DFT results

At the DFT (r2SCAN) level, Ni2PdCuIn8 (space group P422) shows an energy of formation of -0.2 eV per atom.

According to optPBE-vdW, NbSn (space group Pm-3m) has an energy of formation of 0.2 eV per atom.